Simulation summary

According to r²SCAN on r²SCAN+rVV10 geometries, a free-standing ZrO2 slab (parent phase: polar orthorhombic Pca21, orientation: (001), cation layers: 6) (polar axis along c, 1×2 supercell (53 Å²) with 2 OH⁻ adsorbed on the positive surface and 2 H⁺ on the negative, 1 Ce substituting for Zr in the negative surface's outermost cation layer) (remark: not checked against measurements; sensitive to the arrangement of H) has a ΔE_vac(doped) − ΔE_vac(undoped) with ΔE_vac taken as positive minus negative polar face of -0.57 eV.
At the HSE level, a complex of a silicon-on-hafnium antisite and lanthanum replacing hafnium in hafnon (HfSiO4) (ground-state structure at each charge state q) (remark: it may have changed its form; not checked against measurements) shows a change in defect formation energy at -2% biaxial strain in the (001) plane for charge state -1, with the Fermi level at the VBM of 84 meV.
At the r²SCAN+rVV10//rev-vdW-DF2 level, Ir(CH2CHCH2)3* → Ir(CH2CHCH2)2(CH2CCH2)* + H* on Ir(211) precovered with 7.7 O/nm² (in-plane cell area 1.82 nm²) (remark: the same calculation in rev-vdW-DF2 missed its lab check on clean surfaces' barriers; it binds differently on the clean surface) shows an E_TS(covered) − E_TS(clean), both relative to the gas phase of 2.96 eV.
At the PBEsol ΔSCF on r²SCAN+rVV10 geometries level, a C atom (bonded to H and 2 C; C-C 1.38 to 1.43 Å) of intact adsorbed Pt(MeCp)Me3 on clean GaAs(110) (adsorbed at a surface density of 0.74 × 10¹⁴ per cm²) (remark: its lab check passed, but had no case like this; partly dissociated, with a bond stretched by over 18%) shows a C 1s BE (vs. E_vac of the adsorbate-free surface, one-point calibration to experiment) of 289.06 eV.
At the harmonic transition-state theory on RPBE//rev-vdW-DF2 level, the reaction Co(tmeda)Cl2* → Co(tmeda)Cl* + Cl* on Co/Si-terminated CoSi(100) precovered with 14.1 Si per nm² (1.56 nm² cell, tmeda: tetramethylethylenediamine) (remark: the surface itself rearranges; an adsorbed state may be short-lived; may be too fast, as any rise to the separated fragments isn't counted) shows a decadic logarithm of the forward rate coefficient in s⁻¹ at 200 °C of 13.0, a decadic logarithm of the forward rate coefficient in s⁻¹ at 300 °C of 13.1 and a decadic logarithm of the forward rate coefficient in s⁻¹ at 400 °C of 13.1.
At the rev-vdW-DF2 level, the band of the bend of OH bonded to two Al (the highest in wavenumber of 3 such; 3 modes per cell) at the reacting site before the step O-H* + Si(nPr)Cl3 → O-Si(nPr)Cl2* + HCl on hydroxylated α-Al2O3(0001) (15.3 bridging OH/nm²) (in-plane cell area of 1.4 nm²) (remark: such values missed their lab check in r2SCAN+rVV10) shows an intensity-weighted centroid of the harmonic frequencies of 909 cm-1.
According to r²SCAN, a complex of germanium replacing gallium and beryllium replacing gallium in monoclinic Ga2O3 (0 charge state, on the gallium site with 4 oxygen neighbors between 1.84 and 1.87 Å) has a QTAIM charge of a single O atom 3.1 Å away from the defect centre of -1.29 e, a QTAIM charge of a single Ga atom 3.5 Å away from the defect centre of 1.99 e, a QTAIM charge of a single O atom 3.6 Å away from the defect centre of -1.30 e, an average Bader charge of 2 Ga atoms 4.1 Å from the defect center of 1.98 e, a QTAIM charge of a single Ga atom 4.4 Å away from the defect centre of 1.91 e and a QTAIM charge of a single Ga atom 4.6 Å away from the defect centre of 1.91 e.
According to PBEsol + a Boltzmann size-effect model, TaIr (Pmma) ((110) top surface, current in that plane and perpendicular to [001], single crystal with fully diffuse surfaces) (remark: not checked against measurements; its bulk resistivity comes from a calculation that missed its lab check; the lattice has imaginary phonons at 295 K in one or more functionals) has a square-wire resistivity at 295 K and 5 nm linewidth of 65.6 μΩ cm, a square-wire resistivity at 295 K and 10 nm linewidth of 54.8 μΩ cm and a square-wire resistivity at 295 K and 20 nm linewidth of 49.3 μΩ cm.
At the transition-state theory with Eckart tunneling on PW6B95-D3(BJ)//ωB97X-D3(BJ) level, the gas-phase oxidative addition NbCp(CO)3 + CH3CH2I → Nb(C2H5)CpI(CO)3 (remark: the same calculation in ωB97M-V missed its lab check on rates; may be far slower at low pressure; backside and radical paths weren't searched) shows a log10 of the high-pressure-limit rate constant (cm³ molecule⁻¹ s⁻¹) at 100 °C of -16.5, a log10 of the high-pressure-limit rate constant (cm³ molecule⁻¹ s⁻¹) at 200 °C of -16.3, a log10 of the high-pressure-limit rate constant (cm³ molecule⁻¹ s⁻¹) at 300 °C of -16.2 and a log10 of the high-pressure-limit rate constant (cm³ molecule⁻¹ s⁻¹) at 400 °C of -16.0.
According to r²SCAN+rVV10, the reaction C2H2(g) → C2H2* (addition to dangling bonds; one C atom bonds to the bare site) at a bare C atom on diamond(001) (2×1), H-covered apart from the site (H adsorbed on a neighbouring C atom, 1.01 nm² slab cell) (remark: this method missed its lab check on barriers) has a ΔE‡ (from the adsorbed state) of 0.22 eV, a TS energy vs. separated reactants of -0.01 eV and an activation energy for the back reaction of 1.49 eV.
At the LAK on r²SCAN geometries level, an O atom (bonded to 2 In and 1 Ga at 1.84 to 2.10 Å) in amorphous In-Ga-Zn oxide (In:Ga:Zn = 2:3:1) (defect-free, quenched sample 6) (remark: such values missed their lab check; a learned potential made the glass) shows a ¹⁷O quadrupolar coupling constant C_Q of 4.66 MHz.
At the HSE06 on r²SCAN+rVV10 geometries level, vacancy-compensated Ga-doped Hf0.25Zr0.75O2 in the antipolar Pbca structure, 6.25% Ga on cation sites, 1.56% V_O on O sites (zero stress, one Zr23Hf7Ga2O63 special quasirandom structure (SQS)) (remark: not checked against measurements) shows a total energy difference with respect to the polar Pca2_1 polymorph of 8.6 meV per formula unit.
According to PBEsol on rescaled r²SCAN geometries, a freestanding 0.48-nm-diameter nanowire oriented along the [110] direction of ZrAl3 (I4/mmm) (D0₂₃ structure, repeat unit Al4Zr2 (6 atoms), 300 K, transport along the nanowire axis) (remark: not checked against measurements) has a ballistic electrical conductance for a chemical potential shift of -0.2 eV of 1.98 G₀, a ballistic electrical conductance for a chemical potential shift of -0.1 eV of 1.60 G₀, a ballistic electrical conductance for a chemical potential shift of +0.1 eV of 2.24 G₀ and a ballistic electrical conductance for a chemical potential shift of +0.2 eV of 2.45 G₀.
According to PBEsol on HSE06 geometries, a complex of copper in an interstitial position and strontium replacing hafnium in monoclinic HfO2 (P21/c) (charge 0, spin 1/2, about C1 symmetry, nucleus: O with 1 Cu at 1.93 Å and 3 Hf at 2.12 to 2.21 Å, 1.93 Å from the atom with the most spin) has an isotropic hyperfine parameter a for ¹⁷O of -34.8 MHz, a ¹⁷O dipolar hyperfine coupling T (A∥ = a_iso + 2T) of -18.8 MHz and a local spin population from Voronoi analysis of 0.113 electrons.
At the HSE level, a complex of carbon replacing oxygen and carbon replacing oxygen in monoclinic ZrO2 (charge +1, spin 1/2, on the O site with 3 Zr at a mean 2.09 Å and the O site with 3 Zr at a mean 2.09 Å, about C1 symmetry, nucleus: Zr with 5 O at 2.09 to 2.20 Å and 2 C at 2.24 to 2.33 Å, 2.33 Å from the atom with the most spin) shows a local spin population from Voronoi analysis of 0.195 electrons, a N_s↑ − N_s↓ in the atom's PAW sphere of 0.014 electrons, a p-orbital spin population in the atom's PAW sphere of 0.008 electrons, a d-projected spin magnetization within the atom's PAW sphere of 0.129 electrons and a f component of the site's PAW-sphere spin magnetisation of 0.002 electrons.
According to r²SCAN, a complex of an oxygen interstitial and yttrium replacing lanthanum in A-La2O3 (defect charge +2, O site with CN = 4, C1 point symmetry) (remark: the structure may be metastable in r2SCAN) has a 2nd-shortest O-O bond length at the defect of 1.472 angstrom, a d_min(O–O) at the defect of 1.468 angstrom and a total magnetic moment (spin contribution) of 0 μB.